formula; system; theory; remark; ⟨ΔE_centroid⟩ (O K-edge XAS, same atom with defect minus without, mean over 33 sites) [eV]; ΔE_centroid (O K-edge XAS, same atom with defect minus without, min over 33 sites) [eV]; change in centroid energy of an atom's O K-edge absorption on introducing the defect, highest of 33 sites [eV]; standard deviation (1σ) of the O K-edge absorption centroid shift over 33 sites [eV]; shift in the centre of gravity of the O K-edge absorption with respect to the same atom in the absence of the defect, mean across the 4 sites with 1 Ga and 2 Zn bonded neighbours [eV]; shift in the centre of gravity of the O K-edge absorption with respect to the same atom in the absence of the defect, mean across the 3 sites with 1 Ga and 3 Zn bonded neighbours [eV]
low-density amorphous InGaZnO4 (5.24 g/cm³); O atom (of those within 4 Å) whose 1s level changes most at an O vacancy (charge 0); LAK with a full core hole on r2SCAN geometries; "such values missed their lab check; a learned potential made the glass; some sites aren't minima in HSE06; some sites include a lasting rearrangement of the glass"; 0.05; -0.27; 0.52; 0.20; 0.08; 0.03